Computed values

harmonic transition-state theory on RPBE//rev-vdW-DF2 run on step in which adsorbed TiF4 and adsorbed SiH3 react to give adsorbed TiF3 and adsorbed SiH3F on Si/Ti-terminated Ti5Si3(0001) (remark: the program warned about an electronic state; only an estimate, as no saddle converged) finished: log10 of the forward rate coefficient in s⁻¹ per surface site at 200 °C, for unit coverages of the reactants = 6.3, log10 of the forward rate coefficient in s⁻¹ per surface site at 300 °C, for unit coverages of the reactants = 7.5, log10 of the forward rate coefficient in s⁻¹ per surface site at 400 °C, for unit coverages of the reactants = 8.3, log10 of the reverse reaction rate per site in s⁻¹ at unit coverages and 300 °C = 5.0
optB88-vdW//rev-vdW-DF2 run on the reaction (CH3)2NNH2* → N(CH3)2* + NH2* on Ir(111) precovered with 1.9 (EtCp) per nm², 1.61 nm² cell (remark: the same calculation in rev-vdW-DF2 missed its lab check on clean surfaces' barriers) finished: transition-state energy relative to the adsorbed reactant = 0.20 eV
r2SCAN ΔSCF on r2SCAN+rVV10 geometries run on bare α-Al2O3(0001), O atom (in C11H10Co2O5; bonded to C; one of 5 alike) of the adsorbed product of the step CCTBA → CO* + C11H10Co2O5* (CCTBA dissociates at its Co-C bond), coverage 0.73 per nm² (remark: not checked against measurements; the product may have lower forms) finished: initial-state part of the O 1s shift (relative to O bonded to C in gaseous CCTBA) = -0.28 eV
PBEsol ΔSCF on HSE06 geometries run on all-amorphous Al2O3-on-InGaZnO4 stack, O atom (bonded to 4 Al at 1.75 to 2.23 Å; 2.5 Å from the defect's centre; 3.3 Å into the amorphous Al2O3 from the interface) at interstitial O (charge -2; 1.8 Å into the amorphous Al2O3 from the interface) in a stack (remark: atoms' shifts narrowly missed their lab check; one small model of the interface; includes a wider rearrangement of the stack; atoms move off their sites) finished: O 1s BE shift vs. the same atom without the defect = -0.31 eV, ΔEB^initial(O 1s) vs. the same atom without the defect = -0.55 eV, core-hole screening contribution to the O 1s shift with respect to the same atom in the absence of the defect = 0.24 eV